First-principles data

| Crystal | System | Functional | Remark | Result |
|---|---|---|---|---|
| metathesis reaction GeCl4 + SiH3N(CH3)2 → GeCl3N(CH3)2 + SiH3Cl in the gas phase | - | ωB97X-D3(BJ) | - | entropy of the singlet transition state relative to the separated reactants at 298 K and 1 bar -194.4 J/(mol K); ZPE(TS) − ΣZPE(isolated reactants) for the singlet path 10.1 kJ/mol |
| the gas-phase reaction HfCpCl3 + HOSiH2OSiH2OH → Hf(OSiH2OSiH2OH)CpCl2 + HCl | path: proton relay through the neighboring OH; second reactant: a molecular model of a pair of neighbouring silanols; surface modeled: silica | ωB97X-D3(BJ) | - | entropy of the singlet transition state relative to the separated reactants at 298 K and 1 bar -229.5 J/(mol K); ZPE(TS) − ΣZPE(isolated reactants) for the singlet path -4.8 kJ/mol |
| the gas-phase ligand exchange SiF4 + Al(C2H5)3 → SiF3CH2CH3 + Al(C2H5)2F | - | ωB97X-D3(BJ) | - | entropy of the singlet transition state relative to the separated reactants at 298 K and 1 bar -189.4 J/(mol K); ZPE(TS) − ΣZPE(isolated reactants) for the singlet path 9.7 kJ/mol |
| gas-phase oxidative addition Rh(EtCp) + NH3 → RhH(EtCp)(NH2) | - | ωB97X-D3(BJ) | - | entropy of the singlet transition state relative to the separated reactants at 298 K and 1 bar -162.4 J/(mol K); ZPE(TS) − ΣZPE(isolated reactants) for the singlet path -2.0 kJ/mol |
| gas-phase silylation Ni(CH2CHCH2)Cp + Si2H6 → Ni(SiH3)Cp + SiH3CH2CHCH2 | - | ωB97X-D3(BJ) | - | activation entropy ΔS‡ at 298 K and 1 bar (triplet pathway, relative to isolated reactants) -162.7 J/(mol K); ZPE term in the triplet-channel enthalpy barrier referenced to infinitely separated reactants 6.1 kJ/mol |
| gas-phase addition pathway from VOCl3 + H2 to VH(OH)Cl3 | - | ωB97X-D3(BJ) | - | entropy of the singlet transition state relative to the separated reactants at 298 K and 1 bar -114.6 J/(mol K); ZPE(TS) − ΣZPE(isolated reactants) for the singlet path 11.2 kJ/mol |
| gas-phase proton-transfer reaction Co(CH2CHCH2)(CO)3 + HCOOH → Co(HCOO)(CO)3 + CH3CHCH2 | - | ωB97X-D3(BJ) | - | activation entropy ΔS‡ at 298 K and 1 bar (triplet pathway, relative to isolated reactants) -126.3 J/(mol K); ZPE term in the triplet-channel enthalpy barrier referenced to infinitely separated reactants -22.3 kJ/mol |
| gas-phase reaction of Ru(C6H6) with HCl giving the oxidative-addition product RuH(C6H6)Cl | - | ωB97X-D3(BJ) (ωB97X-V for some structures) | spin-contaminated | entropy of the singlet transition state relative to the separated reactants at 298 K and 1 bar -108.4 J/(mol K); ZPE(TS) − ΣZPE(isolated reactants) for the singlet path 1.6 kJ/mol |
| gas-phase silylation Ru(Me-amd)2(CO)2 + SiH4 → Ru(Me-amd)(SiH3)(CO)2 + HMe-amd | HMe-amd: N,N'-dimethylacetamidine, Me-amd: N,N'-dimethylacetamidinate | ωB97X-D3(BJ) | - | entropy of the singlet transition state relative to the separated reactants at 298 K and 1 bar -179.0 J/(mol K); ZPE(TS) − ΣZPE(isolated reactants) for the singlet path 9.3 kJ/mol |
| metathesis reaction HfF4 + SiH2Cl2 → HfClF3 + SiH2ClF in the gas phase | - | ωB97X-D3(BJ) | - | entropy of the singlet transition state relative to the separated reactants at 298 K and 1 bar -157.4 J/(mol K); ZPE(TS) − ΣZPE(isolated reactants) for the singlet path 3.8 kJ/mol |
| gas-phase silylation reaction Co(CH2CHCH2)(CO)3 + SiH2Cl2 → Co(SiHCl2)(CO)3 + CH3CHCH2 | - | ωB97X-D3(BJ) | - | entropy of the singlet transition state relative to the separated reactants at 298 K and 1 bar -172.3 J/(mol K); ZPE(TS) − ΣZPE(isolated reactants) for the singlet path -0.2 kJ/mol |
| gas-phase protolysis Al(CH3CH(CH3)O)(CH3)2 + HCOOH → Al(CH3CH(CH3)O)(HCOO)(CH3) + CH4 | - | ωB97X-D3(BJ) | - | entropy of the singlet transition state relative to the separated reactants at 298 K and 1 bar -202.7 J/(mol K); ZPE(TS) − ΣZPE(isolated reactants) for the singlet path -2.0 kJ/mol |
| gas-phase protolysis MoO2Cl2 + HN(CH3)2 → MoO2(N(CH3)2)Cl + HCl | - | ωB97X-D3(BJ) | - | entropy of the singlet transition state relative to the separated reactants at 298 K and 1 bar -162.7 J/(mol K); ZPE(TS) − ΣZPE(isolated reactants) for the singlet path -11.4 kJ/mol |
| gas-phase reaction Hf(N(CH3)2)4 + Si(NH2)4 → Hf(NHSi(NH2)3)(N(CH3)2)3 + HN(CH3)2 | second reactant: a molecular model of an amino group; surface modeled: silicon nitride | ωB97X-D3(BJ) | another of the model's groups binds in the highest saddle, which may lie too low | entropy of the singlet transition state relative to the separated reactants at 298 K and 1 bar -218.3 J/(mol K); ZPE(TS) − ΣZPE(isolated reactants) for the singlet path 1.2 kJ/mol |
| gas-phase oxidative addition Pt(CH3)2(cod) + Si2H6 → Pt(SiH3)2(CH3)2(cod) | cod: 1,5-cyclooctadiene | ωB97X-D3(BJ) | - | entropy of the singlet transition state relative to the separated reactants at 298 K and 1 bar -191.2 J/(mol K); ZPE(TS) − ΣZPE(isolated reactants) for the singlet path 11.8 kJ/mol |
| the gas-phase abstraction CuI + H → Cu + HI | - | ωB97X-D3(BJ) | - | activation entropy at 298 K and 1 bar relative to the separated reactants on the doublet surface -91.4 J/(mol K); ZPE contribution to ΔH‡ relative to the separated reactants on the doublet surface 9.5 kJ/mol |